DFT results

crystal  space group  functional  shear modulus (isotropic average) [GPa]  polycrystalline Young's modulus E [GPa]  Poisson coefficient ν in the isotropic approximation  elastic stiffness coefficient c11 [GPa]  elastic stiffness coefficient c12 [GPa]  elastic stiffness coefficient c13 [GPa]  observed
cubic vanadium  Im-3m, no. 229  BLYP  14.2  41.4  0.459  244  133  133  shear modulus 46.7 GPa (A2), Young's modulus 130 GPa (bcc), Poisson's ratio 0.36 (commercial-purity metal), C11 232.4 GPa (0 K, adiabatic), C12 119 GPa (single crystal, 300 K)